Simulation summary

crystal & space group & case & method & remark & result & lab value \\
\hline
Cd5S3Se2 & R3m & - & PBE & - & lattice parameter a 4.269 Å; lattice constant c 52.35 Å & - \\
trigonal In$_3$NPSb & No. 156 & - & PBEsol & - & density of states N(E) averaged over approximately E$_F$ ± 0.4 eV 0.214 states/eV per atom & - \\
monoclinic CdMgO$_6$Zn$_4$ & No. 8 & neutral Zn vacancy (site 3 of 4), vs. pure elements, 36 atoms/cell & PW91 & doubtful: it includes the strain energy of another functional's geometry & ΔE$_f$ 5.87 eV & - \\
trigonal ordered In$_{0.5}$Ga$_{0.5}$As (11-20) surface & No. 156 & 8.3 Å slab & PBEsol & - & theoretical E$_{gap}$ 1.23 eV & In0.5Ga0.5As (alloy): band gap 0.8 eV (polycrystal, 100 K, direct, n = 5e16 to 2.5e18 cm-3, photoconductivity) \\
monoclinic BiS$_2$Sb$_3$Te$_4$ (0 1 0) surface & No. 8 & 8.3 Å slab & r2SCAN+D3(BJ) & doubtful: it includes the strain energy of another functional's geometry & surface formation energy 0.36 J/m2 & - \\
tetragonal ordered AlP$_{0.6}$As$_{0.4}$ & No. 119 & neutral As vacancy, simulation box of 50 atoms & TPSS & - & M$_{tot}$ per cell 1 Bohr magnetons; largest on-site spin moment 0.042 Bohr magnetons & - \\
tetragonal AuIn (1 1 0) surface & No. 123 & 10.7 Å slab & revPBE & - & theoretical E$_{gap}$ 0.00 eV & bulk AuIn (phase not stated): band gap 0 eV (a metal, no gap) \\
InGaSe2 & P3m1 & sheet, 3 layers & HSE06+D3(BJ) & - & theoretical min. direct gap 1.592 eV & - \\
tetragonal GeO$_8$Zr$_3$ & No. 121 & neutral Ge antisite on the Zr site (8-fold site), vs. pure elements, 24 atoms/cell & PBE & - & ΔE$_f$ 8.20 eV & - \\
W3Mo & R-3m & (0001) surface, 4.6 Å film & PBE & - & surface formation energy 3.37 J/m2 & - \\
Hf2TiSe6 & C2/m & - & rev-vdW-DF2 & - & density of states N(E) averaged over approximately E$_F$ ± 0.2 eV 0.158 states/eV per atom & - \\
NiZnInSb & P3m1 & - & SevenNet-0 (machine-learned potential) & without LO-TO splitting & highest optical phonon frequency at Γ 243 cm^-1 & - \\
tetragonal GdP$_2$Pd$_2$ (1 0 0) surface & No. 139 & 4.1 Å slab & PBE & - & workfunction 3.96 eV & - \\
NiTi & - & slab model of the (010) surface, thickness ≈ 10 Å, Co substituted for the outermost Ni & PBEsol & - & workfunction 4.34 eV & - \\
tantalum tungsten rhenium selenide TaW2ReSe8 & Pmm2 & - & HSE06 & - & largest on-site spin moment 0.318 Bohr magnetons & - \\
B2 NiMn & Pm-3m & - & rev-vdW-DF2 & doubtful: it includes the strain energy of another functional's geometry & formation energy 0.04 eV/atom & - \\